[r²SCAN] Ca-Mg-La compound Ca₂Mg₃La [P4/mmm], (101) face, film 11.1 angstroms in thickness: work function = 3.1 eV
[r²SCAN] GeNi₂Pd₂Si [P4mm], Ni-site Fe, on 1 of 8 sublattice sites: density of states within about 0.4 eV of the Fermi level = 0.308 states/eV per atom